DFT results

r2SCAN+rVV10//rev-vdW-DF2 run on Rh(CH2CHCH2)(CO)2 adsorbed on Si-terminated MnP-type RhSi(011) (axes b < a < c) precovered with 7.6 I per nm², slab cell with a surface area of 1.58 nm² (remark: the same calculation in rev-vdW-DF2 missed its lab check on clean surfaces; an adsorbed state may be short-lived; it binds differently on the clean surface) finished: ΔΔE_ads vs. clean surface (positive = weaker binding) = 2.44 eV
RPBE//rev-vdW-DF2 run on SiH3Cl on the Si-terminated (10-12) surface of TaSi2 precovered with 15.7 F/nm², slab cell with a surface area of 1.53 nm² (remark: the same calculation in rev-vdW-DF2 missed its lab check on clean surfaces; the surface itself rearranges; the layer rearranges into a lower form than its reference; an adsorbed state may be short-lived; it may split as it lands; the layer has a lower arrangement that the search missed; the search may have missed a lower arrangement of the layer; may include a further rebuilding of the surface; it binds differently on the clean surface) finished: ΔΔE_ads vs. clean surface (positive = weaker binding) = 0.34 eV
optB88-vdW//rev-vdW-DF2 run on H2 adsorbed on Mo(110) precovered with 1.7 acac per nm², 1.75 nm² cell, acac: acetylacetonate (remark: the same calculation in rev-vdW-DF2 missed its lab check on clean surfaces; it may split as it lands; the search may have missed a lower arrangement of the layer; the clean surface's cell may differ in width) finished: ΔΔE_ads vs. clean surface (positive = weaker binding) = -0.02 eV
RPBE//rev-vdW-DF2 run on MoF5 adsorbed on silicon-terminated Mo3Si(110) after deposition of 17.7 at./nm² of silicon, slab cell with a surface area of 1.35 nm² (remark: the same calculation in rev-vdW-DF2 missed its lab check on clean surfaces; the surface itself rearranges; an adsorbed state may be short-lived; the search may have missed a lower arrangement of the layer) finished: ΔΔE_ads vs. clean surface (positive = weaker binding) = 0.80 eV
RPBE//rev-vdW-DF2 run on Ni(CO)4 adsorbate on delta-Ni2Si(100) indexed with b < a < c, Ni termination, precovered with CH3 at 5.7 nm⁻², slab cell with a surface area of 1.05 nm² (remark: the same calculation in rev-vdW-DF2 missed its lab check on clean surfaces; the layer rearranges into a higher form than its reference, and a lower one may exist; it may split as it lands; an adsorbed state may be short-lived) finished: ΔΔE_ads vs. clean surface (positive = weaker binding) = 1.19 eV
optB88-vdW//rev-vdW-DF2 run on CH3O adsorbed on Rh(211) precovered with 1.7 hfac per nm², 1.78 nm² cell, hfac: hexafluoroacetylacetonate (remark: the same calculation in rev-vdW-DF2 missed its lab check on clean surfaces; the layer has a lower arrangement that the search missed; the search may have missed a lower arrangement of the layer; the clean surface's cell may differ in width) finished: ΔΔE_ads vs. clean surface (positive = weaker binding) = -0.07 eV
r2SCAN+rVV10//rev-vdW-DF2 run on Ru(dmpd) adsorbed on Ru(10-15) precovered with 13.3 O per nm², 1.35 nm² cell, dmpd: 2,4-dimethylpentadienyl (remark: the same calculation in rev-vdW-DF2 missed its lab check on clean surfaces; the search may have missed a lower arrangement of the layer; it binds differently on the clean surface) finished: ΔΔE_ads vs. clean surface (positive = weaker binding) = 2.15 eV
rev-vdW-DF2 run on N2H4 adsorbed on Ir(111) precovered with hexafluoroacetylacetonate at 1.9 per nm², 1.61 nm² cell, hfac: hexafluoroacetylacetonate (remark: this method missed its lab check on clean surfaces; the clean surface's cell may differ in width) finished: ΔΔE_ads vs. clean surface (positive = weaker binding) = -0.63 eV
optB88-vdW//rev-vdW-DF2 run on Ru(C6H6)(chd) adsorbed on Al-terminated RuAl(100) precovered with 16.1 H per nm², 1.61 nm² cell, chd: 1,3-cyclohexadiene (remark: the same calculation in rev-vdW-DF2 missed its lab check on clean surfaces; it binds differently on the clean surface) finished: ΔΔE_ads vs. clean surface (positive = weaker binding) = -0.96 eV
RPBE//rev-vdW-DF2 run on Si2H6 adsorbed on a Ni/Si-terminated NiSi(111) slab already carrying 1.9 dmap per nm², 1.54 nm² cell, dmap: 1-dimethylamino-2-propoxide (remark: the same calculation in rev-vdW-DF2 missed its lab check on clean surfaces; an adsorbed state may be short-lived; the layer has a lower arrangement that the search missed; the clean surface's cell may differ in width) finished: ΔΔE_ads vs. clean surface (positive = weaker binding) = 0.10 eV
rev-vdW-DF2 run on AlH3(N(CH3)3) adsorbed on Al-terminated θ-CuAl2(001) precovered with 2.2 Me-amd per nm², 1.83 nm² cell, Me-amd: N,N'-dimethylacetamidinate (remark: this method missed its lab check on clean surfaces; the layer has a lower arrangement that the search missed; the clean surface's cell may differ in width) finished: ΔΔE_ads vs. clean surface (positive = weaker binding) = 0.60 eV
r2SCAN+rVV10//rev-vdW-DF2 run on SiH2I2 adsorbed on Si-terminated tetragonal MoSi2(112) precovered with 3.6 (Cp) per nm², slab cell with a surface area of 1.65 nm² (remark: the same calculation in rev-vdW-DF2 missed its lab check on clean surfaces; the search may have missed a lower arrangement of the layer; the clean surface's cell may differ in width) finished: ΔΔE_ads vs. clean surface (positive = weaker binding) = 0.22 eV
rev-vdW-DF2 run on Co(tmeda)Cl2 adsorbed on Si-terminated CoSi2(111) precovered with 2.7 N(CH3)2 per nm², 1.49 nm² cell, tmeda: tetramethylethylenediamine (remark: this method missed its lab check on clean surfaces; a bond is so stretched that an adsorbate may be little more than its pieces; includes a transfer of charge that depends on the cell, and is probably overstated; an adsorbed state may be short-lived; it binds differently on the clean surface) finished: ΔΔE_ads vs. clean surface (positive = weaker binding) = 0.60 eV
RPBE//rev-vdW-DF2 run on SiHCl3 adsorbed on the Si-terminated (111) face of C54-type TiSi2 after preadsorption of 8.8 Br atoms per nm², slab cell with a surface area of 1.36 nm² (remark: the same calculation in rev-vdW-DF2 missed its lab check on clean surfaces; the surface itself rearranges; a pose with a barely broken bond is lower; an adsorbed state may be short-lived; the layer has a lower arrangement that the search missed; the search may have missed a lower arrangement of the layer; may include a further rebuilding of the surface; the layer is metastable) finished: ΔΔE_ads vs. clean surface (positive = weaker binding) = -0.02 eV
rev-vdW-DF2 run on IrCl(CO)3 adsorbed on Si-terminated IrSi(011) (axes b < a < c) precovered with 7.6 CH3 per nm², slab cell with a surface area of 1.57 nm² (remark: this method missed its lab check on clean surfaces; an adsorbed state may be short-lived; it may split as it lands; it binds differently on the clean surface) finished: ΔΔE_ads vs. clean surface (positive = weaker binding) = 2.48 eV
RPBE//rev-vdW-DF2 run on Si3H8 adsorbed on Ru/Si-terminated CsCl-type RuSi(110) precovered with 6.2 CO per nm², 0.97 nm² cell (remark: the same calculation in rev-vdW-DF2 missed its lab check on clean surfaces; it may split as it lands; an adsorbate has partly split) finished: ΔΔE_ads vs. clean surface (positive = weaker binding) = 2.57 eV
r2SCAN+rVV10//rev-vdW-DF2 run on AlCl3 adsorbate on gamma-TiAl(110) (Al termination) precovered with I at 6.6 nm⁻², slab cell with a surface area of 1.37 nm² (remark: the same calculation in rev-vdW-DF2 missed its lab check on clean surfaces; the surface itself rearranges; may include a further rebuilding of the surface; the slab's lower magnetic state isn't used; it binds differently on the clean surface) finished: ΔΔE_ads vs. clean surface (positive = weaker binding) = 1.26 eV
r2SCAN+rVV10//rev-vdW-DF2 run on AlCl3* on Al/Sc-terminated Al3Sc(111) precovered with 7.7 Br*/nm², slab cell with a surface area of 1.16 nm² (remark: the same calculation in rev-vdW-DF2 missed its lab check on clean surfaces; it binds differently on the clean surface) finished: ΔΔE_ads vs. clean surface (positive = weaker binding) = 1.16 eV
RPBE//rev-vdW-DF2 run on SiH3 adsorbed at 4.0 N(CH3)2 nm⁻² precoverage on the Si-terminated tetragonal WSi2(112) surface, slab cell with a surface area of 1.24 nm² (remark: the same calculation in rev-vdW-DF2 missed its lab check on clean surfaces; an adsorbed state may be short-lived) finished: ΔΔE_ads vs. clean surface (positive = weaker binding) = 0.93 eV
RPBE//rev-vdW-DF2 run on AlH(CH3) on Cp-covered NiAl(110) (mixed Al/Ni termination, initially 2.4 Cp ligands per nm²), slab cell with a surface area of 1.64 nm² (remark: the same calculation in rev-vdW-DF2 missed its lab check on clean surfaces; the search may have missed a lower arrangement of the layer; the clean surface's cell may differ in width) finished: ΔΔE_ads vs. clean surface (positive = weaker binding) = 0.25 eV
r2SCAN+rVV10//rev-vdW-DF2 run on NiCl2 on the Si-terminated (111) surface of NiSi2 precovered with 8.7 Cl/nm², slab cell with a surface area of 1.15 nm² (remark: the same calculation in rev-vdW-DF2 missed its lab check on clean surfaces; the surface itself rearranges; it may split as it lands) finished: ΔΔE_ads vs. clean surface (positive = weaker binding) = 2.38 eV
optB88-vdW//rev-vdW-DF2 run on H2 adsorbed on the Al/Rh-terminated (110) surface of RhAl precovered with Al at 15.8 nm⁻², slab cell with a surface area of 1.01 nm² (remark: the same calculation in rev-vdW-DF2 missed its lab check on clean surfaces; it may split as it lands; it binds differently on the clean surface) finished: ΔΔE_ads vs. clean surface (positive = weaker binding) = 0.35 eV
RPBE//rev-vdW-DF2 run on SiH3Cl adsorbed on Co/Si-terminated CoSi(100) precovered with 2.6 acac per nm², 1.56 nm² cell, acac: acetylacetonate (remark: the same calculation in rev-vdW-DF2 missed its lab check on clean surfaces; it may split as it lands; the clean surface's cell may differ in width) finished: ΔΔE_ads vs. clean surface (positive = weaker binding) = 1.07 eV
rev-vdW-DF2 run on SiCl4 adsorbed on a PtSi(011) slab (axes b < a < c), Si-terminated and precovered with 17.7 Pt per nm², slab cell with a surface area of 1.58 nm² (remark: this method missed its lab check on clean surfaces; it binds differently on the clean surface) finished: ΔΔE_ads vs. clean surface (positive = weaker binding) = -0.23 eV